Calculated properties

According to PET-MAD (a learned potential, unrelaxed), Se for Si in the film (site 10, with 6 Ti and 2 Si as neighbours) at a contact of amorphous Ti0.50Si0.50 on Si, sample 19 has a segregation energy E_seg from the bulk of -0.528 eV.
According to r2SCAN (unrelaxed), substitutional P on Si site 6 (4 Ti, 1 Ge and 1 Si neighbors) in the amorphous Ti₀.₅₀(Si,Ge)0.50 contact layer on Si₀.₅Ge₀.₅ (sample 12) has a segregation energy E_seg from the bulk of -1.27 eV and an electron injection barrier shift of -0.0498 eV.